DFT results

Si5GeN8 (space group R-3m) by revPBE (remark: doubtful: it includes the strain energy of another functional's geometry) → E_f -0.6 eV/atom
Al5P2As3 (space group I-4m2) by DFT (LDA) (remark: doubtful: it includes the strain energy of another functional's geometry) → E_f -0.5 eV/atom
CsRbPdCl6 (space group F-43m) by PET-OMAD-S+D3(BJ) (machine-learned potential) → E_f -1.4 eV/atom
HfSnW2O10 (space group Pm) by DFT (r2SCAN) → E_f -2.4 eV/atom